Formula  Space group  Method  Remark  Result  observed
In3Ga2AsN6  P3m1, No. 156  DFT (PBE)  -  crystal density 6.163 g cm⁻³; average nearest-neighbor distance ⟨dNN⟩ 2.039 Å; lattice parameter a 3.511 Å; c-axis lattice parameter 16.23 Å; average distance from the As site to its 4 nearest neighbors 2.023 Å  -
B1 GaAs  -  DFT (PBE)  -  crystal density 6.104 g cm⁻³; average nearest-neighbor distance ⟨dNN⟩ 2.700 Å; lattice parameter a 5.399 Å; closest interatomic contact involving gallium 2.700 Å  GaAs (zincblende, F-43m): density 5.32 g/cm³ (300 K)
ordered Hf0.25Zr0.75Si  Pmmn, No. 59  DFT (PBEsol)  -  crystal density 6.681 g cm⁻³; average nearest-neighbor distance ⟨dNN⟩ 2.712 Å; lattice parameter a 3.877 Å; lattice parameter b 7.566 Å; c-axis lattice parameter 9.567 Å; average distance from the Zr site to the atoms in its nearest-neighbour shell 2.942 Å  -
Na2Pt  P63/mmc, No. 194  DFT (PBEsol)  doubtful  crystal density 6.486 g cm⁻³  -
Cd2BeS2Se  Imm2, No. 44  DFT (PBE)  -  crystal density 4.573 g cm⁻³; average nearest-neighbor distance ⟨dNN⟩ 2.394 Å; lattice parameter a 3.905 Å; lattice parameter b 3.967 Å; c-axis lattice parameter 17.67 Å; average distance from the Be site to its 4 nearest neighbors 2.262 Å  -
SnMoSSe3  P3m1, No. 156  rev-vdW-DF2  -  crystal density 6.035 g cm⁻³; average nearest-neighbor distance ⟨dNN⟩ 2.636 Å; lattice parameter a 3.403 Å; c-axis lattice parameter 13.26 Å; average distance from the Sn site to its 6 nearest neighbors 2.776 Å  -
Cd2MgZnTe4  Fmm2  DFT (PBE)  -  crystal density 5.033 g cm⁻³; average nearest-neighbor distance ⟨dNN⟩ 2.749 Å  -
Zn2PI  P3m1  PBE+D3(BJ)  -  crystal density 4.748 g cm⁻³; average nearest-neighbor distance ⟨dNN⟩ 2.407 Å; lattice parameter a 4.041 Å; c-axis lattice parameter 7.136 Å; average distance from the Zn site to the atoms in its nearest-neighbour shell 2.317 Å  -